Simulation summary

r2SCAN run on tetrataenite (NiFe), indium on the iron site, 1 in 16 finished: unit cell dimension a = 2.535 Å, cell parameter along the c axis = 3.549 Å, average of the 12 shortest interatomic distances from the doping site = 2.601 Å, change in cell volume per atom = 2.171 %